Simulation summary

Calculations on an antiparallel bilayer of boron phosphide on WS2 in AbA Ac stacking (sites lettered from the bottom, anions in capitals, strained to a common lattice) with HSE06-D3(BJ) on r2SCAN+rVV10 geometries (remark: not checked against measurements) yield an electrostatic potential step (vacuum above minus below) of 55.2 mV.
Calculations on water attack on cluster-modeled SiGe (SiH2(GeH3)-GeH3) with Si-Ge bond rupture in aqueous solution (pure water, 3 explicit water molecules added, direct adduct-free alternative to the lowest pathway identified) with DLPNO-CCSD(T)/CBS//B3LYP-D4 plus ωB97M-V/SMD solvation (remark: this method missed its lab check; rough, as a constrained structure stands in for a saddle; ωB97M-V's barriers for Ge and SiGe are far above those from measured etch rates) yield a Gibbs energy barrier at 25 °C (largest rise from the reactants or any minimum reached first) of 134.6 kJ/mol.
With r2SCAN+rVV10, we obtain for a C atom (bonded to O and 2 C, and to O of the surface) of intact adsorbed acetone on amorphous HfO2 with 6.7 OH per nm² (coverage 0.84 per nm²) (remark: one small patch, and a learned potential made the glass; a bond of the surface opens) a bond length C-O of 1.40 Å, a bond length C-C of 1.51 Å, a bond length C-O (to the surface) of 1.46 Å and a height above the adsorbate-free surface's top heavy atom of -0.5 Å.
With PBE0-D3(BJ), we obtain for gaseous GeCl3(NEt2) a dipole moment of 3.07 D, a HOMO energy of -7.16 eV, a calculated HOMO-LUMO gap of 5.68 eV, a zero-point energy of 378.1 kJ/mol, a standard entropy at 298 K of 482 J/(mol K) and a harmonic wavenumber of the strongest infrared band of 1214 cm-1.
With B2GP-PLYP-D3(BJ)//ωB97X-D3(BJ), we obtain for gaseous RuO (name: ruthenium monoxide) (remark: not checked against measurements; a ground state's spin is unsure) an adiabatic ionization energy of 8.44 eV.
With rev-vdW-DF2 on r2SCAN+rVV10 geometries, we obtain for the reaction Si-N + HBr → Si-Br + H-N of one molecule with one Si-N bond in SiN:H (amorphous, H content 20 at.%, model Si44N62H26) (site: one bond selected for low TS energy, length: 1.74 Å, attacked Si neighbours: 4 N, leaving N neighbours: 1 H + 2 Si, angles to the bond at N: 115°, 124°) (remark: the same calculation in r2SCAN+rVV10 missed its lab check on reaction energies; the glass is a bond-switching model; the molecule falls apart with no barrier; the attacked bond doesn't fully break; includes a lasting rearrangement of the glass) a reaction energy (from the free gas and the empty glass, negative if favourable) of -0.42 eV.
Calculations on the reaction O-H* + MoOCl4 → O-MoOCl3* + HCl on hydroxylated monoclinic ZrO2(-111), with 4.5 bridging OH per nm² (1.33 nm² cell) with r2SCAN+rVV10 yield a length of the new Mo-O bond in the product of 2.04 Å.
With GGA-PBEsol, we obtain for v_Ta-mediated Mg_Ta diffusion in θ-TaN (path: the lowest for long-range travel within one plane) (remark: not checked against measurements) a migration barrier at a hydrostatic volume change of -1.5% of 3.128 eV, a migration barrier at a hydrostatic volume change of +1.5% of 3.121 eV, a migration barrier at -2% biaxial strain in the (001) plane of 3.168 eV, a migration barrier at +2% biaxial strain in the (001) plane of 3.012 eV, a migration barrier at -1% strain under uniaxial stress along [100] in the most favourable orientation of 3.079 eV and a migration barrier at +1% strain under uniaxial stress along [100] in the most favourable orientation of 3.083 eV.
With r2SCAN on HSE06 geometries, we obtain for the H-vacancy pair (H_i–v_N) in β-Si3N4 (charge -3, spin 1/2, on the N site with 3 Si at a mean 1.74 Å, about Cs symmetry, nucleus: N with 3 Si at 1.68 to 1.96 Å, 1.96 Å from the atom with the most spin, mean of 2 alike) (remark: in a test radical the isotropic part was over 25% off the all-electron value) an isotropic ¹⁴N hyperfine coupling a of 11.8 MHz and an axial ¹⁴N hyperfine coupling b (A∥ = a + 2b) of 0.99 MHz.
Calculations on an O atom (bonded to 3 In and 1 Zn at 1.97 to 2.32 Å) in amorphous In-Ga-Zn-O (In:Ga:Zn = 2:1:2) (melt-quench model no. 2, without defects) with r2SCAN with semicore states (remark: such values missed their lab check; a learned potential made the glass) yield a quadrupole coupling C_Q of ¹⁷O of -1.11 MHz.
Calculations on gaseous PCl2(SMe) (name: dichloro(methanethiolato)phosphine) with binary-encounter-Bethe (BEB) theory on Hartree-Fock orbitals with an ωB97M-V threshold (remark: not checked against measurements) yield a peak total electron-impact ionization cross section of 15.7 Å² and an electron energy at the peak of the ionization cross section of 68 eV.
With r2SCAN+rVV10//rev-vdW-DF2, we obtain for SiIN(CH3)2 adsorbed on Si-terminated TiSi2(111) (Strukturbericht C54) (remark: the same calculation in rev-vdW-DF2 missed its lab check) a formation energy (against CH4(g), NH3(g), SiH4(g), HI(g) and H2(g)) of -0.01 eV.
Calculations on oxygen adatom on carbon-precovered molybdenum (110) (5.3 × 10¹⁴ C atoms/cm²) (lateral cell area: 1.12 nm²) with r2SCAN+rVV10//rev-vdW-DF2 (remark: the same calculation in rev-vdW-DF2 missed its lab check on clean surfaces; the surface itself rearranges; the layer rearranges into a lower form than its reference) yield a formation energy (against H2O(g) and H2(g)) of -2.17 eV and a change in adsorption energy from the clean surface (positive if weaker) of -0.26 eV.
Calculations on a Ti substitutional on In in bixbyite In2O3 (In site with C2 symmetry, charge state +1, free-carrier scattering neglected, defect concentration 1 × 10²⁰ cm⁻³) with PBEsol (partly with r2SCAN force constants) + T-matrix and Boltzmann transport (remark: the same calculation in r2SCAN missed its lab check on dopants that give free carriers; the defect's scattering is probably a little low) yield a reduction of the lattice thermal conductivity at 300 K of 6.2 % and an added thermal resistivity at 300 K of 5.1 m K/kW.
Calculations on Mg-Ti co-doped wurtzite AlN with 16.7% Mg and 16.7% Ti on the cation sites ((0001) film, εxx = εyy = -2%, single SQS cell (Al32Mg8Ti8N48)) with r2SCAN+rVV10 yield a volume per cation site of 21.49 Å³, a c/a ratio of 1.631, a mean internal parameter u of 0.3789 and a mean in-plane stress (positive if tensile) of -7.8 GPa.
With GGA-PBEsol, we obtain for the band of the Si-H stretch of SiH3 bonded to O (3 modes per cell) at the reacting site after the step O-H* + SiH3(NiPr2) → O-SiH3* + HNiPr2 on α-cristobalite SiO2(101) with 4.9 single silanols per nm² (1.6 nm² cell) (remark: not checked against measurements; the product may have lower forms) an infrared intensity (per cell, field normal to the surface) of 40 km/mol.
With rev-vdW-DF2, we obtain for RhOCp adsorbed on Rh(211) (remark: a bond is so stretched that an adsorbate may be little more than its pieces) a net Bader charge on the adsorbate of -0.69 e, a work function change on adsorption (one adsorbate per 1.07 nm²) of -0.53 eV and a highest harmonic wavenumber of the adsorbate of 3110 cm-1.
With HSE, we obtain for the vacancy-C pair (v_O–C_O) in β-Ga2O3 in C2/m (charge +1, spin 1/2, on the O site with 3 Ga at a mean 1.91 Å and the O site with 4 Ga at a mean 2.01 Å, about Cs symmetry, nucleus: O with 4 Ga at 1.87 to 2.18 Å, 2.83 Å from the atom with the most spin, mean of 2 alike) (remark: this charge is never the stable one) a principal ¹⁷O hyperfine value (smallest in size) of -4.96 MHz, a principal ¹⁷O hyperfine value (middle in size) of -5.61 MHz, a principal ¹⁷O hyperfine value (largest in size) of -13.9 MHz and a core-polarization part of the isotropic ¹⁷O hyperfine coupling of 1.76 MHz.
With LAK on r2SCAN geometries, we obtain for an O atom (bonded to 2 In and 1 Ga; 3.77 Å from the defect) at interstitial H (charge +1; as a hydroxyl; nearest metals Zn at 2.4 Å, Zn at 2.4 Å, In at 2.7 Å, In at 2.8 Å and In at 2.8 Å) in amorphous In-Ga-Zn-O (In:Ga:Zn = 2:1:3) (remark: such values missed their lab check; a learned potential made the glass) a quadrupole coupling C_Q of ¹⁷O of 4.48 MHz.
With HSE06 ΔSCF on r2SCAN geometries, we obtain for Mg on Zn's site next to W on In's site in InGaZnO4 in P2/m (Ga and Zn ordered in rows, charge +3, on the In site with 6 O at 2.15 to 2.21 Å, atom: Mg with 5 O at 1.95 to 2.12 Å, part of the defect) (remark: such values missed their lab check, which had only other elements; the frozen core may make Mg's shifts 10 to 20% too large) a core-level Mg 2p binding-energy shift (relative to Mg on Zn's site at charge 0) of 0.93 eV.
Calculations on cubic GaAs in F-43m (under [100] uniaxial compressive stress) with r²SCAN yield a volume change (at 12% compressive strain) of -4.0 %, a volume change (at 14% compressive strain) of -4.7 %, a volume change (at 16% compressive strain) of -5.3 %, a volume change (at 18% compressive strain) of -5.9 %, a volume change (at 20% compressive strain) of -6.6 % and a volume change (at 22% compressive strain) of -7.2 %.
With PBE0-D3(BJ), we obtain for the gas-phase reaction Se(nPr)2 → SeH(nPr) + propene a magnitude of the transition state's imaginary frequency of 1818 cm-1, a C-H distance in the transition state (breaking bond) of 1.304 Å, a Se-C distance in the transition state (breaking bond) of 2.772 Å and a Se-H distance in the transition state (forming bond) of 1.906 Å.
With r2SCAN with HSE06 band edges, we obtain for interstitial F in Si2CN4 in Aea2 (remark: a lower state may be missing; the guest may have taken a host atom's site; the host's gap may be too narrow) a transition level above valence band (0/-1) of 1.57 eV and a transition level below conduction band (0/-1) of 4.20 eV.
Calculations on the reaction Al(CH3)3(g) + RuO4(g) + 9/2 H2(g) → RuAl(s) + C2H6(g) + CH4(g) + 4 H2O(g) with ωB97M-V with measured sublimation enthalpies and rev-vdW-DF2's formation energy of the solid (remark: this method missed its lab check) yield a reaction enthalpy at 298 K of -11.96 eV.
With optB88-vdW//r2SCAN+rVV10, we obtain for the reaction SiH(NMe2)3 → Si(NMe2)3* + H* (SiH(NMe2)3 = tris(dimethylamino)silane) on Ru(0001) (clean surface) (slab cell with a surface area of 1.01 nm²) (remark: not checked against measurements) a reaction energy (from the separated reactants to the adsorbed products) of -3.07 eV.
With ωB97M-V/SMD//B3LYP-D4, we obtain for the reaction of F⁻ with the Si(SiH3)3–Cl cluster model of halogen-etched Si that breaks the Si–Cl bond in water (2 additional explicit water molecules, 1 M etchant, associative mechanism) (remark: this method missed its lab check; no saddle was found, so a constrained structure stands in for it; in ωB97M-V/SMD it lies below a neighboring minimum, so is no barrier from that side) a Gibbs energy of the first transition state relative to the separated reactants (Si-F forms, 25 °C) of 23.0 kJ/mol.
With RPBE, we obtain for Mo_1 on Cu(100) (not reacted with the substrate) (remark: the same calculation in r2SCAN+rVV10 missed its lab check) a binding energy against the free atom (positive if bound) of 2.18 eV.
With PBEsol on HSE06 geometries, we obtain for the C-Pt pair (C_i–Pt_Si) in Si (charge -1, spin 1/2, about Cs symmetry, nucleus: Si with 1 C at 1.81 Å and 3 Si at 2.34 to 2.42 Å, 1.81 Å from the atom with the most spin) (remark: another electronic state than HSE06's) a net spin on the atom (in its Voronoi cell) of 0.006 electrons.
Calculations on the Pt_n cluster (n = 5) on a clean wurtzite ZnO(10-10) slab (most stable configuration found, no reaction with the surface) with GGA-PBEsol (remark: the same calculation in r2SCAN+rVV10 missed its lab check) yield a binding energy per atom against isolated adatoms (positive if bound) of 1.54 eV and an energy per atom relative to the bulk metal of 1.72 eV.
With RPA@PBEsol//r2SCAN+rVV10, we obtain for RuCp2 adsorbed on bare TiN(100) (molecular adsorption, coverage 0.86 nm⁻²) (remark: not checked against measurements) an adsorption energy (negative if bound) of -0.57 eV.
Calculations on an O vacancy with added 2 F near the interface of Al2O3 on GaN(0001) (GaN(0001)/a-Al2O3, Ga face, interface 1, distance 0.8 Å into a-Al2O3) with HSE (remark: one site in one model; a lower structure may be missing; not checked against measurements) yield a binding energy (positive if bound) relative to 2 separate atoms of interstitial F 5.2 Å into the amorphous Al2O3 (Fermi level at the VBM of GaN) of 2.02 eV and a binding energy (positive if bound) relative to 2 separate atoms of interstitial F 5.2 Å into the amorphous Al2O3 (Fermi level at mid-gap of GaN) of 2.02 eV.
Calculations on a missing O atom in sinoite (Si2N2O) (charge -1, spin 1/2, about C1 symmetry, nucleus: Si with 1 O at 1.64 Å and 3 N at 1.72 to 1.74 Å, 3.18 Å from the atom with the most spin) with PBEsol on HSE06 geometries yield a net spin on the atom (in its Voronoi cell) of 0.014 electrons.